* TiO2(B) (C2/m), -3% uniaxial strain along [010], other dimensions held: DFT (PBEsol) elastic strain energy 12.38 meV/atom, σ_uniaxial (tensile > 0) -10.69 GPa
* AlNbAs2Br2, sheet, -1.6% biaxial strain in its plane: MACE-MPA-0+D3(BJ) (machine-learned potential) elastic strain energy 1.844 meV/atom, average in-plane stress (tensile positive) -0.508 N/m
* ScCo4Al8 (I4/mmm), -1.6% biaxial strain in the (110) plane: PET-OMat-S (machine-learned potential) elastic strain energy 5.993 meV/atom, average in-plane stress (σxx + σyy)/2 (tensile > 0) -4.483 GPa
* Ag5CuSn2 (Pmm2), -3% uniaxial strain along [100]: DFT (PBEsol) (remark: doubtful) elastic strain energy 5.171 meV/atom
* Ti4CN3 (C2/m), +2% biaxial strain in the (010) plane: MACE-MPA-0 (machine-learned potential) elastic strain energy 13.05 meV/atom, average in-plane stress (σxx + σyy)/2 (tensile > 0) 10.45 GPa
* Mo2Ba3O7 (I4/mmm), -3% biaxial strain in the (110) plane, other dimensions held: PET-OMAD-S (machine-learned potential) elastic strain energy 28.59 meV/atom, average in-plane stress (σxx + σyy)/2 (tensile > 0) -11.62 GPa
* Pb5S3Te2 (R-3m), +1.6% biaxial strain in the (0001) plane, other dimensions held: DFT (PBE) elastic strain energy 4.890 meV/atom, average in-plane stress (σxx + σyy)/2 (tensile > 0) 1.577 GPa
* Ti2ZnCdO6 (R3), +1% biaxial strain in the (0001) plane: DFT (PBEsol) elastic strain energy 2.340 meV/atom, average in-plane stress (σxx + σyy)/2 (tensile > 0) 3.696 GPa
* Cs2SiF6 (Fm-3m), +2% uniaxial strain along [111], other dimensions held: r²SCAN+D3(BJ) elastic strain energy 0.716 meV/atom, σ_uniaxial (tensile > 0) 0.589 GPa
* PbSe, sheet, +0.5% uniaxial strain in its plane, at right angles to a shortest lattice vector: DFT (PBEsol) elastic strain energy 0.116 meV/atom, uniaxial stress (tension positive) 0.173 N/m
* Sr2TiSnO6 (I4/m), +1% biaxial strain in the (001) plane: rigid-ion Morse (force field) (remark: doubtful) elastic strain energy 2.178 meV/atom, average in-plane stress (σxx + σyy)/2 (tensile > 0) 2.684 GPa
* MoWO6 (P21/m), -0.75% biaxial strain in the (001) plane: rev-vdW-DF2 elastic strain energy 1.434 meV/atom, average in-plane stress (σxx + σyy)/2 (tensile > 0) -2.346 GPa